| Formula | Symmetry | Theory | Resistivity rise at 300 K [% per K] | Resistivity at 77 K [μΩ cm] | Resistivity of 8nm wire along best of three axes at 300 K [μΩ cm] | Current weighted mean free path at 300 K [nm] | Drude lifetime at 300 K [fs] | Electronic thermal conductivity by Wiedemann Franz at 300 K [W/(m K)] |
|---|---|---|---|---|---|---|---|---|
| RhPtSb2 | P-3m1, No. 164 | PBEsol + spin-orbit coupling | 0.34 | 4.6 | 32 | 5.4 | 6.4 | 33 |
| CaAg | Cmcm | r2SCAN meta-GGA | 0.35 | 2.2 | 16 | 14 | 17 | 67 |
| MgPt5As | P4/mmm, No. 123 | PBEsol + spin-orbit coupling | 0.35 | 4.2 | 40 | 10 | 16 | 34 |
| breithauptite (NiSb) | P63/mmc | r2SCAN meta-GGA | 0.36 | 1.4 | 22 | 13 | 14 | 88 |